Simulation summary

Mo3Si (Pm-3n), In solute, element-rich limits at μi = μi(pure element) or where a vacancy formation energy reaches zero, other compounds neglected
functional: optB86b-vdW on r2SCAN geometries
remark: the same calculation in r2SCAN missed its lab check; this route is in doubt
equilibrium activation energy Q for diffusion via Mo vacancies in the Mo-rich limit, measured from its lowest-energy site: 6.25 eV
Si-rich equilibrium activation enthalpy of diffusion via V_Mo, with its most stable site as the zero of energy: 4.22 eV

MoN (Pnma), dissolved In, rich limits set by the pure elements or spontaneous vacancies, ignoring other compounds
functional: PBEsol on r2SCAN geometries
remark: the same calculation in r2SCAN missed its lab check; the perfect host can distort, which makes this less sure; this route is in doubt
equilibrium activation energy Q for diffusion via Mo vacancies in the Mo-rich limit, measured from its lowest-energy site: 3.75 eV
N-rich equilibrium activation enthalpy of diffusion via V_Mo, with its most stable site as the zero of energy: 2.68 eV